| Crystal | Space group | Case | measured | Theory | Remark | Result |
|---|---|---|---|---|---|---|
| NaBrF4 | I-4, #82 | - | - | TASK | doubtful | hole eff. mass (directional harmonic avg.) 7.106 m_e |
| SnGa4As2Se | I-42m, #121 | - | - | SevenNet-l3i5+D3(BJ) (machine-learned potential) | without LO-TO splitting | top zone-centre optical mode 236 cm^-1 |
| ordered LaIn0.5Al0.5 | Fm-3m, #225 | - | - | rMS-RPBEl | - | enthalpy of formation -0.45 eV per atom |
| Cs2SbF5 | Cmcm | - | - | GGA-PBEsol | - | maximum zone-centre vibrational frequency of the computational cell 514.3 cm^-1 |
| InSc2N3 | P2_1/m, #11 | - | - | GGA-PBEsol | - | Debye temperature from elastic constants 674.1 K |
| Al4N3P | P-43m | - | - | GGA-PBEsol | - | polycrystalline shear modulus in the Voigt-Reuss-Hill approximation 82.40 GPa; VRH Young's modulus 210.0 GPa; elastic stiffness coefficient c11 223.9 GPa; elastic stiffness coefficient c12 120.6 GPa; elastic stiffness coefficient c44 112.7 GPa; isotropic Poisson ratio (VRH) 0.274 |
| Bi2TeO6 | Ccce, #68 | - | - | r2SCAN+D4 | - | lowest zone-center optical phonon frequency (negative if imaginary) -62.99 cm^-1; direction-averaged optical dielectric constant 5.463; n_avg (long-wavelength limit, mean over directions) 2.337 |
| Ga3La2Ca | P4/mmm, #123 | ε_[001] = -1.2%, uniaxial | - | GGA-PBEsol | without LO-TO splitting | top zone-centre optical mode 181 cm^-1 |
| SnSe | Cmc2_1, #36 | - | SnSe (Pnma): band gap = 0.9 eV (indirect) | N12-SX | - | theoretical bandgap energy 0.99 eV |
| ordered Nb0.5Ta1.5Si | Fmm2, #42 | - | - | HSE | - | theoretical bandgap energy 0.00 eV |
| HfCd2O4 | C2/m, #12 | (001) in-plane biaxial strain of +2.25% | - | optB88-vdW | - | strain energy Es 5.833 meV per atom; mean in-plane stress σ∥ (positive = tensile) 2.916 GPa |
| BaZnAg2Ga | I4mm | - | - | AM05 | - | enthalpy of formation -0.22 eV per atom |